r²SCAN gives triclinic Li2AgZnF6 (space group P1) a shortest Li–F distance of 1.86 Å, a shortest Zn–F distance of 1.98 Å and a shortest Ag–F distance of 2.09 Å.